Calculated properties

When the reaction Al(C2H5)3* + RhCl(CO)2* → Al(C2H5)3Cl* + Rh(CO)2* on the Al/Rh-terminated RhAl(110) surface is calculated with r2SCAN+rVV10//rev-vdW-DF2 (remark: this method puts whole depositions too far uphill), the reaction energy E_rxn, non-interacting separate adsorbates is -0.06 eV.
We ran r²SCAN on an O vacancy with added F near the interface of La-doped HfO2/SiO2 on Si(001) (0.2 Å into the amorphous HfO2 from interface 2, the first interface of SiO2 with HfO2) (remark: one site in one model; includes a wider rearrangement of the stack; a lower structure may be missing; not checked against measurements) and found that its ΔE_rxn for passivation (ref. molecular F2, EF at Si midgap, neg. = exothermic) is -4.17 eV and its energy change on passivation by HF, giving off 1/2 H2, with the Fermi level at the centre of the silicon band gap (negative if energy is released) is -1.35 eV.
When the gas-phase dissociation Ni(CO)(CNMe)⁻ → Ni(CNMe)⁻ + CO (CNMe: methyl isocyanide) is calculated with ωB97M-V//ωB97X-D3(BJ) (remark: not checked against measurements; the double hybrid and the other functionals disagree; spin-contaminated), the energy of dissociation at 0 K is 2.19 eV.
When the reaction [C4H10O3P]* + Ru(chd)(CO)3 → [C4H10O3P]Ru(chd)(CO)2* + CO (Ru(chd)(CO)3 = tricarbonyl(1,3-cyclohexadiene)ruthenium) at a full inhibitor layer of butylphosphonic acid (bound by BuPO3H2 + OH* → PC4H10O3* + H2O; 3.4 per nm²), less one molecule per cell, on amorphous SiO2 with 4.1×10¹⁴ OH/cm² (cell footprint 1.45 nm², gas pressure set to 10 Pa) is calculated with transition-state theory on r2SCAN+rVV10 (remark: not checked against measurements; one patch of a glass that a learned potential made; the slab has a lower form; with estimated vibrations), the Arrhenius activation energy for product desorption into the gas phase at 250 °C is 0.17 eV, the log₁₀ of the Arrhenius prefactor for desorption of the gaseous reaction product, in s⁻¹, at 250 °C is 13.5 and the decadic logarithm of the rate constant for release of the gaseous product from the surface in s⁻¹ at 250 °C is 11.8.
We ran PBE0-D3(BJ)//ωB97X-D3(BJ) on the gas-phase dissociation Ge(allyl)Cl3 → GeCl3 + allyl (remark: not checked against measurements) and found that its BDE at 0 K is 2.54 eV.
When the etch step (*Ge)2(*GeCl)GeCl + HCl(g) → (*Ge)(*GeCl)GeCl2 + *GeH (HCl breaking the Ge-Ge back bond) on Ge(100) 2×1 with both atoms of every dimer bearing one Cl (simulation cell with a 1.28 nm² cross-section parallel to the surface) is calculated with HSE06-D3(BJ)//r2SCAN+rVV10 (remark: not checked against measurements), the adsorption energy of the unreacted molecule (negative = exothermic) is -0.17 eV and the energy of reaction, separated reactants to product is 0.42 eV.
When LaIr3Ge2 (space group P6/mmm) (at the r2SCAN equilibrium geometry) is calculated with HSE06 + Boltzmann transport with a constant mean free path (remark: the same calculation in r2SCAN missed its lab check; so anisotropic that a polycrystal's value can lie far from the mean), the effective carrier density derived from the magnitude of the averaged Hall coefficient at 295 K is 2.19 ×10²² cm⁻³ and the Hall mobility at 295 K divided by the mean free path in nm is 1.60 cm² V⁻¹ s⁻¹.
When Ta,N-codoped polar orthorhombic HfO2 (Pca2₁) with Ta on 12.5% of cation sites and N on 6.25% of anion sites (cell and ions relaxed to zero stress, single Hf28Ta4O60N4 SQS cell, single-domain state, 1 along the long axis, 3 along P measured from the fluorite phase) is calculated with r2SCAN+rVV10, the frozen-ion piezoelectric constant e33 is 0.62 C/m2, the internal-relaxation part of the piezoelectric stress coefficient e33 is -1.83 C/m2 and the clamped-ion elastic stiffness C33 is 468 GPa.